DFT (r2SCAN) run on Sc7CoCl12 [R-3], neutral Cl interstitial, 40-atom cell finished: total magnetic moment per cell = 1 μB, largest atomic spin magnetic moment = 0.188 μB
r²SCAN+SOC run on Si6C5Ge [Pm], B substituting for C (site 3 of 5), 1 in 10 finished: DOS within ~0.4 eV of EF = 0.038 states/eV per atom
LDA+U run on CuAlF6 [R-3], (11-20) surface, 4.8 Å film finished: magnetization M = 0.00 μ_B/atom
HISS run on LiBaP [P-6m2, No. 187], (11-20) slab, slab thickness = 13.1 Å finished: calculated minimum direct band gap = 1.342 eV